Task: estimate the DFT (PBEsol) result for Ga2AlNP2 in I-4m2 (-3.6% biaxial strain in the (001) plane).
Answer: computed Eg (direct) 0.240 eV

Q: What does DD-RSH-CAM give for In2Al3GaAs4P2 in Cm (at 2 GPa)?
A: The computed Eg (direct) is 1.622 eV.

Task: estimate the M06-2X result for rhombohedral Zn₄SeTe₃ in R3m, no. 160.
Answer: computed Eg (direct) 4.274 eV

Q: What does DD-r2SCANH give for YScV2O8 in I-4?
A: The computed Eg (direct) is 4.701 eV.

Q: What does hybrid DFT (HSE06) give for GaAlAsSb in Pmm2 (at 3 GPa)?
A: The computed Eg (direct) is 1.109 eV.

Task: estimate the HSE12 result for monoclinic Lu₂BiAsO₈ in C2, no. 5 (+1.2% biaxial strain in the (001) plane) (remark: doubtful: the cells may differ in a second way, such as a distortion that only some of them made, so their differences needn't come from the stated change).
Answer: computed Eg (direct) 3.579 eV

Q: What does hybrid DFT (HSE06) give for trigonal MgCd₃Te₄ in P3m1, no. 156?
A: The computed Eg (direct) is 1.839 eV.

Q: What does DD-RSH-CAM give for ScAl3Ga2N6 in P3m1?
A: The computed Eg (direct) is 4.969 eV.

Task: estimate the HSE06+D3(BJ) result for BiInSe3 in R3m.
Answer: computed Eg (direct) 1.138 eV

Task: estimate the DD-RSH-CAM result for monoclinic Mg₂CdHgSe₄ in Pm, no. 6.
Answer: computed Eg (direct) 2.302 eV

Q: What does HSE12 give for rhombohedral CdZn₃Se₃Te in R3m, no. 160?
A: The computed Eg (direct) is 1.804 eV.

Task: estimate the AM05 result for Cs2Na2TiTe4 in C222.
Answer: computed Eg (direct) 1.386 eV

Task: estimate the hybrid DFT (HSE06) result for tetragonal potassium azide (-3% uniaxial strain along [100], other dimensions held).
Answer: computed Eg (direct) 5.556 eV

In the lab, unstrained Ag2ZnSiS4 (Pc) shows an optical gap of 3.28 eV.
Task: estimate the HISS result for tetragonal Ag₂ZnSiS₄ in I4̄, no. 82 (+0.8% uniaxial strain along [110]).
Answer: computed Eg (direct) 3.596 eV, energy difference ΔE with respect to the unstrained lattice 0.271 meV atom⁻¹ and σ (uniaxial, tension positive) 0.513 GPa

Experiment gives SiC (cubic, F-43m) at ambient pressure a smallest direct gap of 6.0 eV (300 K).
Q: What does B3LYP give for orthorhombic SiC (silicon carbide) in Imm2, no. 44 (at 2 GPa)?
A: The computed Eg (direct) is 3.181 eV.

Task: estimate the GW (G₀W₀@HSE06) result for trigonal NaLiBe₂Sb₂ in P3̄m1, no. 164.
Answer: computed Eg (direct) 2.415 eV

Q: What does r2SCAN0 give for trigonal Mg₂STe in P3m1, no. 156?
A: The computed Eg (direct) is 3.356 eV.

Task: estimate the LC-ωPBE result for cubic spinel zinc gallate (-0.5% uniaxial strain along [111]).
Answer: computed Eg (direct) 10.11 eV

Q: What does evGW@r2SCAN give for tetragonal KAlTe₂ in I4/mcm, no. 140?
A: The computed Eg (direct) is 3.383 eV.

Task: estimate the hybrid DFT (HSE06) result for Cd4STe3 in Amm2.
Answer: computed Eg (direct) 1.079 eV

Q: What does vdW-DF3-opt1 give for GeS2 in Ibam?
A: The computed Eg (direct) is 1.860 eV.

Task: estimate the TM result for tetragonal LuSi₂NbO₈ in I4̄m2, no. 119.
Answer: computed Eg (direct) 2.897 eV

Q: What does hybrid DFT (HSE06) give for rhombohedral SnGeSSe in R3m, no. 160 (at 1.5 GPa)?
A: The computed Eg (direct) is 0.399 eV.

Q: What does BEEF-vdW give for tetragonal Al₄PAsSb₂ in I4̄, no. 82?
A: The computed Eg (direct) is 1.427 eV.